Within r²SCAN-D4/SMD//B3LYP-D4, the aqueous oxidation of the Si-Si bond of SiH-Si across the dimer of a nine-atom cage cut from Si(100) and capped with H (a cluster model of silicon) by HO2⁻ (with 3 extra water molecules treated explicitly, 1 mol L⁻¹ etchant, oxidation via a multistep mechanism) (remark: this method missed its lab check) is found to have a Gibbs free energy of activation ΔG‡ at 25 °C for the greatest climb from the reactants or any previously reached minimum of 30.7 kJ/mol and a log10 of the pseudo-first-order Eyring rate constant per bond in s⁻¹ at 25 °C and 1 mol/L etchant of 7.4.
Within ωB97M-V/C-PCM//B3LYP-D4, the breaking of the Si–Cl bond in SiH3-Cl by aqueous HF2⁻ (1 M etchant, 3 more waters treated explicitly, associative channel, distinct from the lowest-lying path found) (remark: this method missed its lab check; rough, as a constrained structure stands in for a saddle) is found to have a Gibbs free energy of activation ΔG‡ at 25 °C for the greatest climb from the reactants or any previously reached minimum of 35.8 kJ/mol.
Within DLPNO-CCSD(T)/CBS//B3LYP-D4 plus ωB97M-V/SMD solvation, the aqueous cleavage of the Si-Si bond of Si(OSiH3)(SiH3)(OH)-SiH3 (a cluster model of silicon with oxygen) by F⁻ (3 further explicit waters, etchant at 1 mol/L, an alternative to the lowest path found, associative path) (remark: this method missed its lab check) is found to have a Gibbs free energy of activation ΔG‡ at 25 °C for the greatest climb from the reactants or any previously reached minimum of 55.1 kJ/mol.
the aqueous cleavage of the Ga-N bond of Ga(OH)2(H2O)-NH2 (a cluster model of GaN) by OH⁻ (3 further explicit waters, etchant at 1 mol/L, hydrolysis) was studied in LC-ωPBE-D3(BJ)/SMD//B3LYP-D4 (remark: this method missed its lab check; the metal has fewer neighbors than in many solids, so may react far more easily than its film; the metal may hold too few waters; ωB97M-V's barriers on metals are below measured ones), where its Gibbs free energy of activation ΔG‡ at 25 °C for the greatest climb from the reactants or any previously reached minimum equals 10.8 kJ/mol and its log10 of the pseudo-first-order Eyring rate constant per bond in s⁻¹ at 25 °C and 1 mol/L etchant equals 10.9.
Si nitride Si-N bond cleavage by HF2⁻ (Si(NH2)3-N(SiH3)2 cluster, aqueous phase) (with 3 extra explicit water molecules and 1 M etchant, via an associative route) was studied in r²SCAN-D4/SMD//B3LYP-D4 (remark: this method missed its lab check; probably overstates the barrier, as another protonated group would leave first; ωB97M-V's Si-N barriers are far below those from measured etch rates), where its Gibbs free energy of activation ΔG‡ at 25 °C for the greatest climb from the reactants or any previously reached minimum equals 77.5 kJ/mol and its log10 of the pseudo-first-order Eyring rate constant per bond in s⁻¹ at 25 °C and 1 mol/L etchant equals -0.8.
the aqueous cleavage of the Ga-O bond of Ga(OH)2(H2O)-OIn(OH)2(H2O) (a cluster model of an oxide of In, Ga, Zn or Sn, such as IGZO or ITO) by F⁻ (3 additional explicit water molecules, 1 M etchant, pathway in which the metal first binds the incoming group) was studied in ωB97M-V/C-PCM//B3LYP-D4 (remark: this method missed its lab check; the metal has fewer neighbors than in many solids, so may react far more easily than its film; the metal may hold too few waters; ωB97M-V's barriers on metals are below measured ones; forms with a further bridge, which can be much lower, were left out), where its Gibbs free energy of activation ΔG‡ at 25 °C for the greatest climb from the reactants or any previously reached minimum equals 26.8 kJ/mol and its log10 of the pseudo-first-order Eyring rate constant per bond in s⁻¹ at 25 °C and 1 mol/L etchant equals 8.1.
Within PBE0-D3(BJ)/SMD//B3LYP-D4, F⁻-assisted hydrolysis of the Si–O bond in Si(OSiH3)(OH)2-OSiH3 (SiO2 cluster model) in aqueous solution (1 M etchant, 3 more waters treated explicitly, associative channel, distinct from the lowest-lying path found) (remark: this method missed its lab check) is found to have a Gibbs free energy of activation ΔG‡ at 25 °C for the greatest climb from the reactants or any previously reached minimum of 73.5 kJ/mol.
HF-mediated B–O bond scission in the B2O3 model cluster B(OH)2-OB(OH)2 in water (1 M etchant, 3 more waters treated explicitly, associative channel, distinct from the lowest-lying path found) was studied in r²SCAN-D4/SMD//B3LYP-D4 (remark: this method missed its lab check), where its Gibbs free energy of activation ΔG‡ at 25 °C for the greatest climb from the reactants or any previously reached minimum equals 50.0 kJ/mol.